{"compound": "zincite (zinc oxide)", "system": "pair made of a S atom occupying an O lattice site and a Na atom occupying a Zn lattice site, charge +3, C1 but nearly Cs symmetry, local vibrational mode: the 6th highest of 6 found about its light atoms, mostly of atoms other than the defect's S, in a phonon gap", "method": "r²SCAN", "remark": "its lab check passed, but had no case like this; further local modes may be missing", "harmonic isotope shift for ³²S → ³⁴S at the S atom of the defect [cm-1]": -0.9}
{"compound": "zinc-blende gallium arsenide", "system": "pair made of a vacant As site and a B atom occupying a Ga lattice site, charge +3, C3v symmetry, local vibrational mode: the 2nd highest of 2", "method": "r²SCAN", "harmonic vibrational frequency shift on substituting ¹⁰B for the defect's ¹¹B [cm-1]": 17.0}
{"compound": "zinc-blende SiGe", "system": "pair made of F at an interstitial site and a Sn atom occupying a Ge lattice site, an ordered alloy, charge +1, C1 but nearly Cs symmetry, local vibrational mode: the 2nd highest of 5 found about its light atoms, mostly of atoms other than the defect's F", "method": "r²SCAN", "remark": "the defect has a further local mode, which wasn't calculated", "harmonic frequency shift on substituting ³⁰Si for ²⁸Si at a neighboring site 1.68 Å from the defect F atom [cm-1]": -4.6}
{"compound": "HZO (HfZrO4)", "space_group": "Pc, no. 7", "system": "pair made of an Y atom occupying a Zr lattice site and a C atom occupying an O lattice site, polar orthorhombic phase, Hf and Zr in alternate (001) planes, charge +1, at a 3-fold site of O, C1 symmetry, local vibrational mode: the only one", "method": "r²SCAN", "remark": "its lab check passed, but had no case like this", "harmonic vibrational frequency shift on substituting ¹³C for the defect's ¹²C [cm-1]": -26.0}
{"compound": "zircon-type ZrSiO4", "system": "pair made of H at an interstitial site and a F atom occupying an O lattice site, charge 0, C1 symmetry, local vibrational mode: the highest of 4, mainly a stretch of Si-H", "method": "r²SCAN", "Δω_harm (H→D at the defect) [cm-1]": -659.0, "harmonic frequency ratio r = ω(H)/ω(D) for deuterium substitution of the defect's hydrogen": 1.391, "harmonic frequency shift on substituting ³⁰Si for ²⁸Si at a neighboring site 1.46 Å from the defect H atom [cm-1]": -2.4}
{"compound": "wurtzite GaN", "space_group": "P63mc", "system": "B on Ga's site next to Fe on Ga's site, charge 0, C1 symmetry, local vibrational mode: the 6th highest of 7, in a phonon gap", "method": "r²SCAN", "remark": "its lab check passed, but had no case like this", "harmonic vibrational frequency shift on substituting ¹⁰B for the defect's ¹¹B [cm-1]": 4.5}
{"compound": "CaF2", "space_group": "Fm-3m", "system": "interstitial F next to interstitial H, charge 0, C3v symmetry, local vibrational mode: the 3rd highest of 4", "method": "r²SCAN", "Δω_harm (H→D at the defect) [cm-1]": -5.8, "harmonic frequency ratio r = ω(H)/ω(D) for deuterium substitution of the defect's hydrogen": 1.011}
{"compound": "diamond-cubic germanium", "space_group": "Fd-3m, no. 227", "system": "pair made of F at an interstitial site and a substitutional B dopant, at the measured lattice, charge 0, Cs symmetry, local vibrational mode: the highest of 4, mainly a stretch of F-B", "method": "r²SCAN", "harmonic vibrational frequency shift on substituting ¹⁰B for the defect's ¹¹B [cm-1]": 23.2}
{"compound": "B1 magnesium oxide", "system": "pair made of a vacant Mg site and a N atom occupying an O lattice site, charge +1, Cs symmetry, local vibrational mode: the only one, mainly a stretch of O-N", "method": "r²SCAN", "remark": "its lab check passed, but had no case like this", "ν_harm(¹⁵N) − ν_harm(¹⁴N) for isotopic substitution of the defect N [cm-1]": -20.9, "Δω_harm (¹⁶O → ¹⁸O at an O site 1.32 Å from the defect N) [cm-1]": -29.0}
{"compound": "hexagonal lanthanum oxide", "space_group": "P-3m1, no. 164", "system": "pair made of a vacant La site and a Si atom occupying a La lattice site, charge -2, C1 but nearly Cs symmetry, local vibrational mode: the highest of 5, mainly a stretch of O-Si", "method": "r²SCAN", "remark": "its lab check passed, but had no case like this", "harmonic vibrational frequency shift on substituting ³⁰Si for the defect's ²⁸Si [cm-1]": -13.8, "Δω_harm (¹⁶O → ¹⁸O at an O site 1.64 Å from the defect Si) [cm-1]": -14.0}
{"compound": "rhombohedral lanthanum aluminate", "system": "pair made of a Si atom occupying an Al lattice site and a N atom occupying an O lattice site, charge +4, C1 symmetry, local vibrational mode: the highest of 5 found about its light atoms", "method": "r²SCAN", "remark": "its lab check passed, but had no case like this", "harmonic vibrational frequency shift on substituting ³⁰Si for the defect's ²⁸Si [cm-1]": -12.4, "ν_harm(¹⁵N) − ν_harm(¹⁴N) for isotopic substitution of the defect N [cm-1]": -3.0, "Δω_harm (¹⁶O → ¹⁸O at an O site 1.60 Å from the defect Si) [cm-1]": -9.7}
{"compound": "molybdenite (molybdenum disulfide)", "space_group": "P63/mmc, no. 194", "system": "pair made of H at an interstitial site and a Cl atom occupying a S lattice site, 2H polytype, at the measured lattice, charge -1, Cs symmetry, local vibrational mode: the highest of 4, mainly a stretch of Mo-H", "method": "r²SCAN", "Δω_harm (H→D at the defect) [cm-1]": -385.3, "harmonic frequency ratio r = ω(H)/ω(D) for deuterium substitution of the defect's hydrogen": 1.403}
{"compound": "argutite (germanium dioxide)", "system": "pair made of a N atom occupying an O lattice site and a Ga atom occupying a Ge lattice site, charge +4, C1 symmetry, local vibrational mode: the 2nd highest of 2 found about its light atoms, mainly a stretch of O-N", "method": "r²SCAN", "remark": "its lab check passed, but had no case like this", "ν_harm(¹⁵N) − ν_harm(¹⁴N) for isotopic substitution of the defect N [cm-1]": -25.1, "Δω_harm (¹⁶O → ¹⁸O at an O site 1.28 Å from the defect N) [cm-1]": -18.7}
{"compound": "B3 aluminum arsenide", "system": "pair made of a Si atom occupying an Al lattice site and an O atom occupying an As lattice site, charge 0, C3v symmetry, local vibrational mode: the 3rd highest of 8, 2-fold degenerate, in a phonon gap", "method": "r²SCAN", "remark": "its lab check passed, but had no case like this; less sure, as it changed much with one k-point", "harmonic vibrational frequency shift on substituting ³⁰Si for the defect's ²⁸Si [cm-1]": -4.2}
{"compound": "cubic yttrium oxide", "space_group": "Ia-3, no. 206", "system": "N atom occupying an O lattice site, charge +4, C1 symmetry, local vibrational mode: the highest of 3", "method": "r²SCAN", "remark": "its lab check passed, but had no case like this", "ν_harm(¹⁵N) − ν_harm(¹⁴N) for isotopic substitution of the defect N [cm-1]": -21.4}